Simulation summary

crystal; system; method; a-axis length [Å]; cell parameter along the b axis [Å]; nearest-neighbor distance averaged over all atoms [Å]; height difference Δz between the highest and lowest atoms [Å]
ScTiIr; (001) thin film, approximately 8 Å thick, indexed in the unit cell of the ordered structure; GGA-PBEsol; 4.276; 6.463; 2.512; 6.471